Calculated properties

crystal  symmetry  case  functional  remark  result
InTe  P63/mmc  Pb substituting for In, under -1.2% of biaxial strain in the (0001) plane, 1 in 16  PBE+D3(BJ)  doubtful: the moment doesn't fit the electron count, so bands are partly filled on this k-mesh  total spin magnetic moment of the cell 0.556 μB; largest local spin magnetic moment μ_spin 0.060 μB
(010) TiGeO4 surface  Cmmm, No. 65  film thickness 12.9 Å  DFT (LDA)  -  conduction band minimum below the vacuum level 6.71 eV